Simulation summary

Crystal & Symmetry & System & Theory & Ionization potential (IP) [eV] \\
\hline
SnSSe & I41md & (110) surface, 5.3 Å film & r2SCAN & 5.70 \\